{"formula": "monoclinic Ta₂PdSe₄S₂", "sg": "C2/m, No. 12", "xc": "r2SCAN+rVV10", "monolayer thickness excluding van der Waals radii [Å]": 3.98, "d_interlayer (bulk) [Å]": 6.17, "shortest interlayer contact [Å]": 3.53}
{"formula": "YGa2", "sg": "P6/mmm", "case": "(10-10) surface, ending in Ga over Y", "xc": "r²SCAN", "E_surf [J m-2]": 1.62}
{"formula": "monoclinic OsSbSe", "sg": "P2₁/c, No. 14", "case": "point defect Br_Se", "xc": "HSE06", "E(0/+1) - E_VBM [eV]": 1.05, "E_CBM - E(0/+1) [eV]": 0.74, "E(-1/0) - E_VBM [eV]": 1.19, "E_CBM - E(-1/0) [eV]": 0.61}
{"formula": "NiAs-type CuSn(10-10)", "case": "terminated by Sn over 2 Cu", "xc": "r²SCAN", "isotropic surface stress f (tensile positive) [N/m]": -0.3}
{"formula": "wurtzite zinc(II) oxide", "sg": "P6₃mc, No. 186", "case": "V_O–Si_Zn complex", "xc": "HSE06", "remark": "Si_Zn–v_O(+4) may not be converged", "E(+2/+4) - E_VBM [eV]": 1.39, "E_CBM - E(+2/+4) [eV]": 1.14}
{"formula": "tetragonal AgIn₃P₂Se₂(001)", "sg": "P-4m2, No. 115", "case": "terminated by a half layer of Ag over Se, from the bulk band edges", "xc": "r2SCAN+rVV10", "EA [eV]": 4.78}
{"formula": "monoclinic lithium orthoniobate", "sg": "P2/c, No. 13", "case": "point defect V_Nb", "xc": "HSE06", "E(-3/-2) - E_VBM [eV]": 3.25, "E_CBM - E(-3/-2) [eV]": 2.23, "E(-5/-3) - E_VBM [eV]": 3.41, "E_CBM - E(-5/-3) [eV]": 2.07}
{"formula": "AgCu2TaS4", "sg": "P-42m", "case": "(101) surface, ending in half a plane of AgCu over S", "xc": "r²SCAN", "Δz of surface Cu (positive away from the slab center) [Å]": -0.29, "Δz of surface Ag (positive away from the slab center) [Å]": -1.98}
{"formula": "wurtzite gallium(III) nitride", "sg": "P6₃mc, No. 186", "case": "O_N–Fe_Ga complex", "xc": "HSE06", "E(0/+1) - E_VBM [eV]": 1.94, "E_CBM - E(0/+1) [eV]": 1.26}
{"formula": "KDyS2", "sg": "R-3m", "xc": "r2SCAN+rVV10 with HSE06 band edges", "p-type doping limit above the VBM [eV]": 0.16, "n-type pinning energy below the conduction band minimum [eV]": -0.71}
{"formula": "rhombohedral RbLuO₂", "sg": "R-3m, No. 166", "case": "point defect V_O", "xc": "r2SCAN with HSE06 band edges", "remark": "further charges may be stable", "PL band width W(300 K) for electron capture by the +2 state [eV]": 0.53}
{"formula": "alpha-Sr3(PO4)2", "sg": "R-3m", "case": "Cl on O's site, site 6c at 0 0 0.33", "xc": "r2SCAN with HSE06 band edges", "ZPL energy for hole capture by the -1 charge state [eV]": 4.57, "E_rel (h⁺ capture at q = -1) [eV]": 2.14, "mean phonon energy ħω for hole capture at q = -1 [meV]": 75, "lower bound on the HR factor for hole capture at charge -1": 28.5, "classical hole capture barrier (q = -1) [eV]": 0.69, "vertical emission energy for radiative hole capture by the -1 state [eV]": 2.43}